DFT results

1. ordered Hg₀.₇₅Zn₀.₂₅S (100) in P-43m, cubic, half a layer of Hg termination above 2 S, from the bulk band edges: HSE06 ionization potential 5.98 eV
2. Mn-Co-Al compound Mn₂CoAl in F-43m, cubic, (110) facet, Mn₂CoAl termination above Mn₂CoAl: r²SCAN outer atoms move out from slab middle (Mn) 0.06 Å, outer atoms move out from slab middle (Co) -0.04 Å, outer atoms move out from slab middle (Al) 0.09 Å
3. baddeleyite-type hafnium dioxide, H interstitial neighboring O-site S: r²SCAN (remark: a level of S_O–H_i may be missing) metastable transition level above valence band (+4/+3) -0.13 eV, metastable transition level above valence band (+3/+2) 1.40 eV, metastable transition level above valence band (+2/+1) 0.69 eV, metastable transition level above valence band (+1/0) 4.45 eV, metastable transition level above valence band (0/-1) 2.06 eV
4. nickel vanadium sulfide NiV₄S₈ in C2/m, monoclinic, (31-2) facet, half a layer of S termination above S, S and 2 V, from the bulk band edges: r²SCAN electron affinity 5.49 eV
5. CdInPSe in R3m, F on Se's site: HSE06 transition level above valence band (+1/0) 1.35 eV, transition level below conduction band (+1/0) 0.01 eV
6. tungstenite (tungsten disulphide) in P6₃/mmc, hexagonal, W-site Na, growth conditions most conducive to defect formation: r²SCAN+rVV10 with HSE06 band edges (remark: further charges may be stable) formation energy with Fermi level in mid gap 3.92 eV
7. LaSbS (100) in P4/nmm, tetragonal, LaSbS termination above LaSbS: r²SCAN+rVV10 outer atoms move out from slab middle (La) -0.33 Å, outer atoms move out from slab middle (Sb) 0.18 Å, outer atoms move out from slab middle (S) -0.17 Å
8. HfZrCN (10-14) in R3m, rhombohedral, HfZrCN termination above HfZrCN: r²SCAN work function 2.71 eV
9. CuScSnSeS₂ (100) in Cmcm, orthorhombic, CuScSnSeS₂ termination above CuScSnSeS₂: r²SCAN computed gap at face 0.81 eV
10. ordered Hf₀.₅Zr₀.₅O₂ (100) in I4₁md, tetragonal, O termination above HfZrO₂, from the bulk band edges: r²SCAN electron affinity 3.33 eV
11. LaBO3 in Pnma, (101) surface, ending in 2 O over La: r²SCAN computed gap at face 4.68 eV
12. 3C-carborundum, interstitial Ni (Niᵢ) diffusion, charge state 0: RPA+ on r²SCAN's orbitals (remark: this method missed its lab check) migration barrier (in all three dimensions) 2.46 eV
13. Na₃BP₂ in P2₁/c, monoclinic, native P interstitial: HSE06 transition level above valence band (+1/0) 0.45 eV, transition level below conduction band (+1/0) 2.16 eV, transition level above valence band (0/-1) 1.20 eV, transition level below conduction band (0/-1) 1.40 eV
14. Ce-Ni-Al compound CeNiAl₄ in Cmcm, orthorhombic, (010) facet, Al termination above Ce: r²SCAN work function 3.80 eV
15. CdInSbTe (10-11) in R3m, rhombohedral, Te termination above In and, on the other side, Cd termination above Sb: r²SCAN+rVV10 mean surface energy 0.63 J/m², mean tensile surface stress averaged over directions 0.2 N/m
16. Sr4Mg3Ag in P4/mmm, (001) surface, ending in half a plane of Ag over Sr: r²SCAN outer atoms move out from slab middle (Ag) -0.94 Å
17. CuNbO3 in P21/c, Ti on Nb's site: HSE06 transition level above valence band (+1/0) 0.15 eV, transition level below conduction band (+1/0) 1.67 eV, transition level above valence band (0/-1) 0.87 eV, transition level below conduction band (0/-1) 0.94 eV
18. aluminium selenide (Al₂Se₃) in Cc, monoclinic, Al-site Si, 4a site (0.16, 0.4, 0.49), most favorable growth conditions for the defect: r²SCAN with HSE06 band edges formation energy with Fermi level in mid gap 1.15 eV
19. HgZn3Te4 in Pmn21, Te on Zn's site, site 2a at 0 0.83 0.5: r²SCAN+rVV10 with HSE06 band edges zero phonon line (hole capture at charge -2) 1.02 eV, relaxation energy (hole capture at charge -2) 0.26 eV, mean phonon energy (hole capture at charge -2) 10 meV, classical barrier to nonradiative capture (hole capture at charge -2) 0.56 eV, emission peak if radiative (hole capture at charge -2) 0.76 eV, emission width at 300 K (hole capture at charge -2) 0.27 eV
20. yttrium scandium carbide YScC in P2₁/m, monoclinic: r²SCAN+rVV10 formation energy -0.48 eV/atom
21. Na₂BeSiO₄ in P2₁/c, monoclinic, O-site N, Wyck. 4e, frac. coords [0.44, 0.17, 0.93]: HSE06 (remark: further charges may be stable) transition level above valence band (0/-1) 3.05 eV, transition level below conduction band (0/-1) 3.48 eV
22. barium gadolinium cobalt oxide BaGdCo₂O₅ in P4/mmm, tetragonal, (101) facet, half a layer of Ba termination above O: r²SCAN moment within spheres of topmost atoms (Co) 2.25 μB, moment within spheres of topmost atoms (Gd) 6.86 μB
23. defect chalcopyrite zinc selenogallate, missing Zn atom: r²SCAN with HSE06 band edges emission width at 300 K (electron capture at charge -1) 0.31 eV
24. Pb₃GeO₅ in P2₁, monoclinic, missing Pb atom, 2a site (0.01, 0, 0.02), most favorable growth conditions for the defect: r²SCAN with HSE06 band edges (remark: further charges may be stable) formation energy with Fermi level at valence band top (charge +2) 0.99 eV, formation energy with Fermi level at valence band top (charge +1) 2.06 eV, formation energy with Fermi level at valence band top (charge 0) 2.76 eV, formation energy with Fermi level at valence band top (charge -1) 3.64 eV, formation energy with Fermi level at valence band top (charge -2) 4.54 eV
25. ordered Hg₀.₅Cd₀.₅Se (010) in Pmn2₁, orthorhombic, half a layer of HgSe termination above CdSe, from the bulk band edges: HSE06 ionization potential 6.35 eV
26. silver niobium sulfide Ag₃NbS₄ in P-43m, cubic, Nb-site W: r²SCAN+rVV10 with HSE06 band edges transition level above valence band (+1/0) 1.28 eV, transition level below conduction band (+1/0) 1.28 eV, transition level above valence band (0/-1) 2.29 eV, transition level below conduction band (0/-1) 0.27 eV
27. wurtzite ZnO in P63mc, Cl on O's site next to a vacancy of Zn: HSE06 net spin moment (charge +1) 2 μB, net spin moment (charge 0) 1 μB, net spin moment (charge -1) 0 μB
28. aluminium arsenide (AlAs), (110) facet, AlAs termination above AlAs, from the bulk band edges: r²SCAN ionization potential 5.59 eV [measured: AlAs (F-43m): ionisation energy 6 eV]
29. CuZn2GaS4 in I-42m: r²SCAN energy above hull 3 meV/atom, cohesive energy 3.53 eV/atom, density 4.27 g/cm³
30. diamond-cubic carbon, C-vacancy-assisted migration of C-site B, charge state -1, unpaired electrons: 2: r²SCAN migration barrier (in all three dimensions) 4.28 eV, top of the highest hop in which the guest moves 1.69 eV
31. CsLiBaP₂O₇ (001) in P2₁/c, monoclinic, Cs termination above O: r²SCAN filled surface states above valence top 0.12 eV, tensile surface stress averaged over directions 0.2 N/m
32. elemental silicon (Si), interstitial Mg (Mgᵢ) diffusion, charge state +2: CCSD(T) embedded in RPA+ migration barrier (in all three dimensions) 1.10 eV